With DFT-r2SCAN, we obtain for substitutional Be on the Si site at the 90° Shockley partial dislocation in silicon (Fd-3m, No. 227) (Burgers vector 1/6⟨112⟩, line along ⟨110⟩, glide plane (111), core structure: glide set, with the single-period reconstruction, one defect per 15.4 Å of line) (remark: this method missed its lab check; the clean core has a lower form, which was corrected for) a dislocation binding energy with the Fermi level at the middle of the band gap, positive if attractive, defect charge -2 in the bulk and 0 at the dislocation core of 0.71 eV, a defect–dislocation interaction energy at defect charge q = 0, with attraction counted as positive of 1.10 eV, a defect–dislocation interaction energy at defect charge q = -1, with attraction counted as positive of 0.76 eV and a defect–dislocation interaction energy at defect charge q = -2, with attraction counted as positive of 0.29 eV. Calculations on Al-site Cu in the core of the 30° Al-core Shockley partial in aluminum antimonide (F-43m, No. 216) (Burgers vector 1/6⟨112⟩, line along ⟨110⟩, glide plane (111), core structure: glide set, with its core atoms paired along the line, one defect per 17.5 Å of line) with HSE06 on r2SCAN geometries (remark: the same calculation in r2SCAN missed its lab check in Si) yield a dislocation binding energy with the Fermi level at the middle of the band gap, positive if attractive, defect charge -2 in the bulk and 0 at the dislocation core of 0.33 eV, a defect–dislocation interaction energy at defect charge q = +1, with attraction counted as positive of 1.67 eV, a defect–dislocation interaction energy at defect charge q = 0, with attraction counted as positive of 1.35 eV and a defect–dislocation interaction energy at defect charge q = -2, with attraction counted as positive of -0.08 eV. Calculations on Cu on Ga's site at the Ga core of the Frank partial of vacancy type in GaAs (F-43m) (Burgers vector 1/3⟨111⟩, line along ⟨110⟩, fault plane (111), lowest core structure found, one defect per 16.0 Å of line) with HSE06 on r2SCAN geometries (remark: the same calculation in r2SCAN missed its lab check in Si) yield an Eb to the dislocation (Eb > 0 attractive), EF − E_VBM = 0.1 eV of 1.85 eV and an Eb to the dislocation (Eb > 0 attractive), EF − E_VBM = 1.22 eV of 0.69 eV. With HSE06 on r2SCAN geometries, we obtain for titanium on the silicon sublattice at the Si-core Lomer dislocation in silicon carbide (F-43m, No. 216) (Burgers vector 1/2⟨110⟩, line along ⟨110⟩, glide plane (001), core structure: 5/7 ring, one defect per 12.3 Å of line) (remark: the same calculation in r2SCAN missed its lab check in Si; the crystal between the cell's cores is strongly sheared) an Eb to the dislocation (Eb > 0 attractive), EF − E_VBM = 0.34 eV of 1.27 eV and an Eb to the dislocation (Eb > 0 attractive), EF − E_VBM = 2.18 eV of 1.27 eV. Calculations on N on Ge's site at the 90° Shockley partial in Ge (Fd-3m) (Burgers vector 1/6⟨112⟩, line along ⟨110⟩, glide plane (111), core structure: glide set, with the double-period reconstruction, one defect per 16.1 Å of line) with DFT-r2SCAN (remark: this method missed its lab check in Si) yield a defect–dislocation interaction energy at defect charge q = -1, with attraction counted as positive of 1.28 eV, a defect–dislocation interaction energy at defect charge q = +1, with attraction counted as positive of 1.02 eV and a defect–dislocation interaction energy at defect charge q = 0, with attraction counted as positive of 1.03 eV. Calculations on Zn_i at the P-terminated core of the Lomer dislocation in gallium(III) phosphide (F-43m, No. 216) (Burgers vector 1/2⟨110⟩, line along ⟨110⟩, glide plane (001), core structure: 5/7 ring, one defect per 15.4 Å of line) with HSE06 on r2SCAN geometries (remark: the same calculation in r2SCAN missed its lab check in Si; may be much too strong, as the cell's other dislocations add to the shear; the crystal between the cell's cores is strongly sheared) yield a dislocation binding energy with the Fermi level at the middle of the band gap, positive if attractive, defect charge +2 in the bulk and 0 at the dislocation core of 1.50 eV, a defect–dislocation interaction energy at defect charge q = +2, with attraction counted as positive of 0.11 eV and a defect–dislocation interaction energy at defect charge q = 0, with attraction counted as positive of 1.79 eV. With HSE06 on r2SCAN geometries, we obtain for C replacing N at an edge-type threading dislocation with an a-type Burgers vector in aluminum nitride (P63mc, No. 186) (Burgers vector 1/3⟨11-20⟩, line along [0001], glide plane (1-100), core structure: 4 ring, one defect per 10.0 Å of line) (remark: the same calculation in r2SCAN missed its lab check in Si) an Eb to the dislocation (Eb > 0 attractive), EF − E_VBM = 0.5 eV of 4.22 eV and an Eb to the dislocation (Eb > 0 attractive), EF − E_VBM = 3.72 eV of 1.97 eV. With dielectric-dependent r2SCAN hybrid on r2SCAN geometries, we obtain for H_i at the In-terminated core of the Lomer dislocation in indium(III) phosphide (F-43m, No. 216) (Burgers vector 1/2⟨110⟩, line along ⟨110⟩, glide plane (001), core structure: 5/7 ring, one defect per 16.7 Å of line) (remark: the same calculation in r2SCAN missed its lab check in Si; includes the potential of a charged line, which depends on the cell; the crystal between the cell's cores is strongly sheared) a defect–dislocation interaction energy at defect charge q = +1, with attraction counted as positive of 1.22 eV. Calculations on Ti on Zr's site at the prismatic ⟨a⟩ edge dislocation in Zr (P63/mmc) (Burgers vector 1/3⟨11-20⟩, line along [0001], glide plane (1-100), one defect per 10.2 Å of line) with r2SCAN on PBEsol geometries (remark: this method missed its lab check in other metals) yield a defect–dislocation interaction energy, with attraction counted as positive of 0.25 eV. With DFT-r2SCAN, we obtain for B_Al at the As core of the perfect 60° dislocation in aluminum arsenide (F-43m, No. 216) (Burgers vector 1/2⟨110⟩, line along ⟨110⟩, glide plane (111), core structure: glide set, with a 5/7 ring and a single period, one defect per 16.1 Å of line) (remark: this method missed its lab check in Si) a defect–dislocation interaction energy at defect charge q = 0, with attraction counted as positive of 0.62 eV. Calculations on Ga_Ta at the 1/2⟨111⟩ edge dislocation in tantalum metal (Im-3m, No. 229) (Burgers vector b = 1/2⟨111⟩, ξ = ⟨112⟩, glide on (110), linear defect density of 1 per 8.0 Å) with r2SCAN on PBEsol geometries (remark: this method missed its lab check) yield a defect–dislocation interaction energy, with attraction counted as positive of 0.63 eV. Calculations on Ge on Ga's site at the perfect basal screw dislocation in GaN (P63mc) (Burgers vector 1/3⟨11-20⟩, line along ⟨11-20⟩, core structure: shuffle set, in the middle of a six-membered ring, one defect per 12.7 Å of line) with dielectric-dependent r2SCAN hybrid on r2SCAN geometries (remark: the same calculation in r2SCAN missed its lab check in Si) yield a defect–dislocation interaction energy at defect charge q = +1, with attraction counted as positive of 0.10 eV.